Computed values

Compound  Space group  Theory  Remark  net spin moment [μB per atom]
triclinic As$_{6}$O$_{6}$S$_{2}$  P$\bar{1}$  r²SCAN  -  0.0
Y2Co3  Cmce  r2SCAN+rVV10  -  0.0
orthorhombic Ti$_{2}$TaC$_{3}$  Pnma  r²SCAN  -  0.0
monoclinic LaTa$_{2}$O$_{6}$  C2/m  r²SCAN  -  0.0
tetragonal thorium oxyselenide  P4/nmm  HSE06+D3  -  0.0
Sr2CdBr6  P-3  r2SCAN+rVV10  -  0.0
orthorhombic bismuth titanate  Aea2  r²SCAN  -  0.0
orthorhombic HoPdAl  Pnma  r²SCAN  4f moments left out  0.0
orthorhombic magnesium silicon nitride  -  PBEsol  -  0.0
orthorhombic NaV$_{3}$O$_{5}$(PO$_{4}$)$_{2}$  Pna2$_{1}$  r2SCAN+U  -  0.0
Zr4GaC2  Cmcm  r²SCAN  -  0.0
monoclinic NbCo$_{2}$B  P2$_{1}$/c  PBEsol  -  0.0
rhombohedral Ca$_{3}$SnN$_{3}$  R$\bar{3}$  r²SCAN  -  0.0
orthorhombic Sr$_{2}$Cd$_{6}$In  Cmcm  r²SCAN  -  0.0
GaTaO4  C2/m  r²SCAN  -  0.0
Pt4Ag  R-3m  optB86b-vdW  -  0.0